Calculated properties

Compound, Symmetry, Method, Result
CdGa₂SnAs₄, I-42m, r2SCAN+rVV10, shear modulus 34 GPa; Young's modulus 87 GPa
Bi₂Sn₂S₅(0001), P-3m1, r2SCAN+rVV10, semilocal electron affinity 5.19 eV; semilocal ionisation energy 5.70 eV